Computed values

rev-vdW-DF2 gives CO2* on Al/Ni-terminated NiAl(110) precovered with 8.5 CO/nm² (simulation cell of 0.94 nm² in the surface plane) an adsorbate O–C bond length of 1.17 Å.